Simulation summary

formula, space group, case, functional, remark, result
"Fm-3m Pt (111) deposited on P6/mmm SrAg5 (0001), lattice match 3", -, -, r²SCAN+rVV10, -, work of separation 3.16 J/m²; shortest distance across 2.63 Å; contact potential 2.21 eV
monolayer SnS2 on Bi(0001), -, -, r²SCAN+rVV10 with HSE06 band edges, "this method failed a lab check: a barrier's change between two contacts, against spectra", electron barrier 0.193 eV; hole barrier 2.27 eV
Nb–ZnSe (001) interface, -, -, r²SCAN with HSE06 band edges, this method failed a lab check: a barrier's change between two contacts on one III–V crystal; this method failed a lab check: a barrier's change between two nitrides or other such compounds on Si or Ge, electron barrier 1.04 eV; hole barrier 1.25 eV
I4/mcm Ba3TiS5 (001)/Pm-3m BaSnO3 (100) interface, -, -, r²SCAN+rVV10 with HSE06 band edges, -, valence offset (film less substrate) 2.69 eV; conduction offset (film less substrate) 2.31 eV
Fm-3m Pt (111) deposited on P6/mmm MgB2 (0001), -, -, r²SCAN+rVV10, -, shortest distance across 2.49 Å
Pm-3m TbMg (110) deposited on P4mm PbTiO3 (100), -, -, r²SCAN+rVV10, -, shortest distance across 2.01 Å; interface dipole 0.0619 eV
Fm-3m HfO2 (111)/P6_3mc AlN (0001)A interface, -, -, r²SCAN+rVV10 with HSE06 band edges, -, valence offset (film less substrate) -0.970 eV; conduction offset (film less substrate) -1.18 eV
Pnma PdSi(101) on F-43m GaAs(110), -, -, r²SCAN+rVV10 with HSE06 band edges, this method failed a lab check: a barrier's change between two metals on one substrate, electron barrier 0.909 eV; hole barrier 0.397 eV
orthorhombic Ag4Cd3Sn, #51, compare: mixture, PBEsol against the same mixture relaxed again, -, energy in PBEsol above the mixture of its competing phases 28 meV per atom
I4/mcm W2B (001) deposited on I-42d MgGeP2 (001), -, -, r²SCAN+rVV10, -, shortest distance across 2.43 Å
"Pnma SrSnO3 (010) deposited on P-4m2 AlInP2 (001) [zincblende (100)], lattice match 3", -, -, r²SCAN+rVV10, -, work of separation 1.55 J/m²; shortest distance across 2.18 Å; interface dipole -0.0511 eV
monolayer WS2 contacted by TaSe2, -, -, r²SCAN+rVV10, -, unrelaxed work of separation 0.304 J/m²; spacing 3.38 Å; work function of the contact 5.62 eV; change of vacuum level on adding the sheet -0.125 eV
Fm-3m LuN (100) deposited on P3_221 SiO2 (01-11), -, -, r²SCAN+rVV10, -, work of separation 1.69 J/m²; shortest distance across 1.71 Å; interface dipole -1.47 eV
Rh (001)–calcite-structured MgCO3 (10−14) interface, -, -, r²SCAN+rVV10 with HSE06 band edges, -, electron barrier 2.95 eV
Ag (001)–bixbyite-structured Sc2O3 (110) interface, -, -, r²SCAN+rVV10, this method failed a lab check: a work of adhesion's change between two substrates, work of separation 0.840 J/m²; work of adhesion (at most twice the metal's surface energy) 0.840 J/m²; contact angle 111 degrees
P-6m2 TaN (10-11) deposited on Fm-3m LaN (100), -, -, r²SCAN+rVV10, this method failed a lab check: work of separation, work of separation 3.51 J/m²
AgMg(110) on HfO2(−111) (baddeleyite structure), -, -, r²SCAN+rVV10 with HSE06 band edges, -, electron barrier 1.51 eV
"P6_3mc MoN (10-10) deposited on Pnma SrZrO3 (010), lattice match 2", -, -, r²SCAN+rVV10, this method failed a lab check: work of separation, work of separation 2.08 J/m²
NbO2I homobilayer, -, -, r²SCAN+rVV10, -, work of separation 0.272 J/m²; shear stiffness 15.9 GPa/nm; gap between the layers' outermost nuclei 3.15 Å
Pmn2_1 Cu3PSe4 (010)/P-3m1 HfS2 (0001) interface, -, -, r²SCAN+rVV10 with HSE06 band edges, -, valence offset (film less substrate) 1.07 eV; conduction offset (film less substrate) 0.293 eV
P6_3/mmc Zr (0001) deposited on Fm-3m BaF2 (111), -, -, r²SCAN+rVV10, this method failed a lab check: work of separation, work of separation 0.727 J/m²
CdI2 on HfS2, -, -, r²SCAN+rVV10 with HSE06 band edges, -, electron barrier from the lower sheet into the upper 1.32 eV
Fd-3m CoAl2O4 (100)/Fm-3m LiF (100) interface, -, -, r²SCAN+rVV10 with HSE06 band edges, -, valence offset (film less substrate) 2.03 eV; conduction offset (film less substrate) -4.73 eV
Fm-3m Li2O (111) deposited on I4_1/amd TaBO4 (100), -, -, r²SCAN+rVV10, -, work of separation 1.63 J/m²; shortest distance across 1.74 Å; interface dipole -4.97 eV
Pm-3m VTc (100) deposited on I-42d AgGaSe2 (101), -, -, r²SCAN+rVV10, -, shortest distance across 2.49 Å; interface dipole -0.568 eV
Fm-3m Au (100) deposited on I4/mmm Ba3In2O6 (001), -, -, r²SCAN+rVV10, this method failed a lab check: work of separation, work of separation 0.858 J/m²
Au(001) on TiC(110) (rock salt structure), -, -, r²SCAN+rVV10, -, spacing 1.99 Å
Cmmm Nb5B6 (010) deposited on P4_2/mnm GeO2 (100), -, -, r²SCAN+rVV10, -, shortest distance across 1.91 Å; interface dipole -1.89 eV
Ni2Ge–SiGe (110) interface, -, -, r²SCAN with HSE06 band edges, -, electron barrier 0.561 eV; hole barrier 0.473 eV
R32 Ni3S2 (10-11) deposited on Pmn2_1 Cu2CdGeS4 (010), -, -, r²SCAN+rVV10, this method failed a lab check: work of separation, work of separation 0.635 J/m²
P6_3/mmc Ti (10-10) deposited on P4/nmm LaCuOSe (101), -, -, r²SCAN+rVV10, this method failed a lab check: work of separation, work of separation 2.45 J/m²
Cc Cu2GeSe3 (010)/F-43m CdTe (110) interface, -, -, r²SCAN+rVV10 with HSE06 band edges, -, valence offset (film less substrate) 0.394 eV; conduction offset (film less substrate) -0.414 eV